At the PBEsol on HSE06 geometries level, Ni_i in monoclinic hafnia (charge +1, spin 1/2, about Ci symmetry, nucleus: Hf with 7 O at 2.08 to 2.24 Å and 1 Ni at 2.48 Å, 2.48 Å from the atom with the most spin, mean of 2 alike) (remark: hardly checked against measurements for such a metal; the isotropic part lacks core polarization) shows an isotropic ¹⁷⁷Hf hyperfine coupling a of -6.99 MHz and an axial ¹⁷⁷Hf hyperfine coupling b (A∥ = a + 2b) of -0.47 MHz.